With DD-PBE0 on HSE06 geometries, we obtain for Au on Si's site next to Sb on Si's site in diamond cubic Si (space group Fd-3m) (charge -1, spin 1/2, about Cs symmetry, nucleus: Au with 3 Si at 2.35 to 2.37 Å and 1 Sb at 2.64 Å, part of the defect and with the most spin) (remark: transition-metal guests' couplings missed their lab check; the orbital term is left out, and may be large) an isotropic ¹⁹⁷Au hyperfine coupling a of -30.8 MHz and an axial ¹⁹⁷Au hyperfine coupling b (A∥ = a + 2b) of 18.8 MHz.
With DFT-r2SCAN, we obtain for $\mathrm{Cl_{Se}}$–$\mathrm{O_{Se}}$ in 2H-WSe$_2$ (2H polytype, at the measured lattice, charge 0, Cs symmetry, local vibrational mode: the 3rd highest of 4) an isotope shift of the harmonic wavenumber (¹⁸O in place of ¹⁶O at the defect's O) of -26.0 cm-1 and an isotope shift of the harmonic wavenumber (³⁷Cl in place of ³⁵Cl at the defect's Cl) of -0.4 cm-1.
With LAK ΔSCF on r2SCAN geometries, we obtain for an O atom (bonded to 1 Si at 1.72 Å and 2 Al at 1.84 Å; bonded to the added Si; 3.9 Å into the amorphous Al2O3 from the electrode's outer plane) at Si on Al's site (2.9 Å into the amorphous Al2O3 from the electrode's outer plane) in a stack of TaN(001)/a-Al$_2$O$_3$/TaN(001) stack with 4.8 extra O atoms per nm² (remark: atoms' shifts narrowly missed their lab check; one small model of the interface; the stack has a lower, rebuilt form; the oxide's binding energies are probably too high) a core-level O 1s binding energy (from the Fermi level, calibrated to one measured line) of 533.51 eV.
Calculations on fluorine ingress at the (110) face of tungsten (initial state: most stable surface site, final state: most stable subsurface site down to 2.15 Å, moving atom: the most weakly adsorbed of 6 F per cell (10.5 nm⁻²), others remain adsorbed) with rev-vdW-DF2 + harmonic transition-state theory (remark: not checked against measurements; the saddle leads to a state with another adatom moved) yield a log10 of the rate constant in s⁻¹ (200 °C) of -43.0, a log10 of the rate constant in s⁻¹ (300 °C) of -33.3 and a log10 of the rate constant in s⁻¹ (400 °C) of -26.5.
Calculations on the adsorbed product of the step O-Ti(NMe2)3* + H2O → O-Ti(NMe2)2(OH)* + HNMe2 (earlier: Ti(NMe2)4 binds at O-H and loses NMe2 as HNMe2) on non-crystalline Ta$_2$O$_5$ carrying 4.7 OH per nm² of surface (coverage 0.79 × 10¹⁴ cm⁻²) with r2SCAN on r2SCAN+rVV10 geometries (remark: one small patch, and a learned potential made the glass; the surface is metastable, as it has a lower form; the product may have lower forms) yield a shift of the vacuum level by the adsorbate (relative to the adsorbate-free surface) of -0.04 eV.
With r2SCAN+rVV10, we obtain for a shorted capacitor of polar (Pca21) Hf0.5Zr0.5O2 (001) between Ta-ended TaN(111) electrodes (8 cation planes thick, ordered alloy, rock-salt TaN strained to fit the film, abrupt single-domain model, polarization counted from cubic fluorite, with 1 O removed for each outermost cation at its top interface, polarized toward the top interface, planes counted from the interface that the polarization points away from) (remark: not checked against measurements; an electrode reconstructed) a mean cation Bader charge in cation plane 1 of 2.26 e, a mean cation Bader charge in cation plane 2 of 2.66 e, a mean cation Bader charge in cation plane 3 of 2.67 e, a mean cation Bader charge in cation plane 4 of 2.67 e, a mean cation Bader charge in cation plane 5 of 2.67 e and a mean cation Bader charge in cation plane 6 of 2.66 e.
Calculations on the $\mathrm{Y_{Al}}$ defect in MgAl$_2$O$_4$ spinel (space group Fd$\bar{3}$m, #227) with DFT-r2SCAN yield a unpaired electrons (charge +1) of 1 and a unpaired electrons (charge 0) of 0.0.
With r2SCAN+rVV10, we obtain for one H2 molecule in Ta$_3$N$_5$ (amorphous) (lowest-energy solute site in one amorphous cell, centred 2.48 Å from the nearest atom of the solute-free host, minimum solute–host separation r(H–N) = 2.41 Å) (remark: not checked against measurements; a learned potential made the glass; for the intact gas, which may also react with the glass) a solution energy (from the free gas, negative if bound) of 0.19 eV and a zero-point correction to the solution energy of 0.15 eV.
With RPBE+D4, we obtain for O diffusion along the coincidence interface of Mo(110) with two sheets of graphene (matched at 16:22 surface cells, rotated by 6.2°, graphene strained by -0.1% and -2.6%) (remark: the same calculation in r2SCAN missed its lab check; an idealized interface; its electronic state is unsure; its dispersion energy is unsure; the path in the bulk is nearly flat, and its top is unsure) an activation energy in the easiest direction minus the bulk's of 1.37 eV and an activation energy in the easiest direction minus the bulk's, plus the segregation energy of -2.00 eV.
With HSE06 on r2SCAN geometries, we obtain for an In atom (neighbours O at 2.08, 2.09, 2.10, 2.14 and 2.20 Å; nearest metal In at 3.16 Å; 4.67 Å from the defect) at an O vacancy (charge +1; the missing O was bonded to 2 In and 1 Ga; nearest metals Ga at 1.7 Å, In at 2.3 Å, In at 2.4 Å, In at 3.1 Å and Ga at 3.5 Å) in amorphous In-Ga mixed oxide with a molar In-to-Ga ratio of 3:1 (remark: a learned potential made the glass; this form is never the stable one in HSE06) a net s spin on the atom (in its PAW sphere) of 0.002 electrons, a net p spin on the atom (in its PAW sphere) of 0.001 electrons and a net d spin on the atom (in its PAW sphere) of 0.001 electrons.
Calculations on the band of the antisymmetric C-H stretch of CH3 bonded to three Ru (2 modes per cell) at the reacting site after the step InMe3 → InMe2* + Me* on bare Ru(0001) (1.0 nm² cell) with DFT-PBEsol (remark: such values missed their lab check in r2SCAN+rVV10; the product may have lower forms) yield a harmonic wavenumber (intensity-weighted mean) of 2724 cm-1.
Calculations on Si diffusion by exchange with a vacancy in TaB$_2$ (space group P6/mmm, #191) (on the Ta sublattice, in a pair with one Ta vacancy) with DFT-r2SCAN (remark: not checked against measurements; the ideal crystal is unstable in this method; the host rearranges differently round the pair and the lone vacancy) yield a solute-vacancy binding energy (positive if they attract) of 0.81 eV.
Calculations on an O vacancy holding one H in amorphous Sn-Zn oxide (Sn:Zn = 1:2) (mean over sites) with DFT-HSE06 (remark: a learned potential made the glass; not checked against measurements) yield a lowest single-hop barrier (charge +1, from H on metal to a hydroxyl) of 1.00 eV and a lowest single-hop barrier (charge +1, H moves among the metals) of 1.77 eV.
With DFT-r2SCAN, we obtain for N diffusion along the coincidence interface between Cu (111) and the (0001) face of β-Si$_3$N$_4$ (9:1 coincidence cell, rotation angle 0°, Si$_3$N$_4$ strained by -0.3% and -0.3%) (remark: this method missed its lab check; an idealized interface) an energy of the substitutional N above the most stable state of N there of 0.57 eV and an energy of the interstitial N above the most stable state of N there of 0.00 eV.
With DFT-r2SCAN, we obtain for $\mathrm{W_{In}}$–$\mathrm{O_{i}}$ in InGaZnO$_4$ (space group P2/m, #10) (cations ordered, In site, first shell of 6 O with mean distance 2.19 Å, m$_{tot}$ = 1 μB at q = +2 and 0 μB at q = +1, metastable (not lowest-energy) state at q = +2) (remark: one charge is never the lowest (negative U); one charge would lose its carrier to a band; such energies were too low in their lab check) a vertical emission energy if radiative (electron capture at charge +2) of 0.66 eV and a vertical photoionization energy (hole release from charge +2) of 1.13 eV.
With r2SCAN ΔSCF on r2SCAN+rVV10 geometries, we obtain for a surface O atom (bonded to H and 3 Hf; donating an H bond to Cl; 1.1 Å below the adsorbate-free surface's top heavy atom) beside reacted SiMeCl3 (split into CH3Cl2Si (on Hf and O) and Cl (on Hf)) on OH-terminated m-HfO$_2$($\bar{1}$11) (terminal OH: 2.3 nm⁻², bridging OH: 2.3 nm⁻²) (coverage 0.76 × 10¹⁴ cm⁻²) (remark: its lab check passed, but had no case like this; other products may be lower) a core-level O 1s binding energy (from the vacuum level of the adsorbate-free surface, calibrated to one measured line) of 536.89 eV, a core-level O 1s binding-energy shift (relative to the substrate's own line) of 1.68 eV, an initial-state part of the O 1s shift (relative to the substrate's own line) of 0.84 eV and a final-state (screening) part of the O 1s shift (relative to the substrate's own line) of 0.84 eV.